With rVV10, we obtain for SnGe2Sb2Te6 (Cm, monoclinic) a mean density of states in a window of roughly ±0.4 eV centred on EF of 0.214 states/eV per atom. Calculations on Pt4Ag4MgPb3 (Pmm2, orthorhombic) with EAM (force field) (remark: doubtful: it relaxed to a cell whose proportions differ from the given one's by over 8%) yield a bulk modulus B of 91 GPa. With GGA-PBEsol, we obtain for the (100) facet of CaN2 (I4/mmm, tetragonal) (7.1 Å thick film) an E_vac − EF of 2.54 eV. With PBE+D3(BJ), we obtain for a two-dimensional structure of TaS2 (R-3m, rhombohedral) (2 layers thick) an average nearest-neighbor distance ⟨dNN⟩ of 2.468 Å, a vertical distance between the top and bottom atoms of 9.053 Å and an average spacing between neighboring layers of 5.961 Å. Calculations on ZnInAlO4 (Imma, orthorhombic) with r²SCAN yield a lattice parameter a of 5.903 Å, a b-axis length of 6.121 Å and a unit-cell edge length c of 8.571 Å. With GGA-PBEsol, we obtain for the Ga_Sn defect (site 2 of 2) in Sn3GeO8 (Immm, orthorhombic) (substituted fraction x = 1/6) (remark: doubtful: it includes the strain energy of another functional's geometry) a substitution energy of 1.61 eV. Calculations on the (11-20) facet of NiAs-type AlAs (9.4 Å thick film) with PET-OMat-S (machine-learned potential) yield a surface energy per unit area of 0.59 J m⁻². Calculations on a neutral As vacancy in Ga2AlN2As (P3m1) (24-atom cell, from the pure elements) with DFT-LDA (remark: doubtful: it includes the strain energy of another functional's geometry) yield an energy of formation of -0.68 eV. Calculations on the (10-10) facet of CdCoO2 (R-3m, rhombohedral) (5.3 Å thick film) with GGA-PBEsol yield a surface energy per unit area of 0.75 J m⁻². Calculations on the Pb_Al defect (site 3 of 3) in GaAlAs2 (P3m1, trigonal) (substituted fraction x = 1/12) with DFT-LDA yield a substitution energy of 2.00 eV. Calculations on the (10-10) facet of Mg3SSe2 (P-3m1, trigonal) (13.1 Å thick film) with r²SCAN yield an average nearest-neighbor distance ⟨dNN⟩ of 2.534 Å, a slab thickness between the outermost nuclei of 12.51 Å and a minimum nearest-neighbour distance of 2.337 Å. Calculations on the (111) facet of vacancy-ordered double perovskite Cs2ZrI6 (20.0 Å thick film) with SCAN yield a theoretical band-gap energy of 2.11 eV. With GGA-PBE, we obtain for the (100) facet of LiBGeO4 (I-4, tetragonal) (4.5 Å thick film) a theoretical lowest direct band-gap energy E_dir of 2.256 eV. With LAK, we obtain for InGa2PSb2 (I-4m2, tetragonal) a theoretical band-gap energy of 0.60 eV. With vdW-DF, we obtain for the La_Ca defect in SrCaTi2O6 (I-42m, tetragonal) (substituted fraction x = 1/4) (remark: doubtful) a net magnetic moment of the simulation cell (spin only) of 0.007 μ_B and a max. atomic spin moment ms of 0.001 μ_B. With Stillinger-Weber (force field), we obtain for Hg2SeTe (R3m, rhombohedral) a mean atomic volume of 30.8 Å³ per atom.